DFT results

Within r2SCAN, an O atom (bonded to 2 In and 2 Zn; 3.13 Å from the defect) at interstitial H (charge -1; as H on metal; nearest metals In at 1.8 Å, In at 2.8 Å, Ga at 3.0 Å, Zn at 3.2 Å and In at 3.3 Å) in reduced-density amorphous InGaZnO4 (ρ = 5.24 g cm⁻³) (remark: such values missed their lab check; a learned potential made the glass; usually not the lowest form at this charge; includes a lasting rearrangement of the glass) is found to have a quadrupole coupling C_Q of ¹⁷O of 5.67 MHz and a field-gradient asymmetry η of 0.23.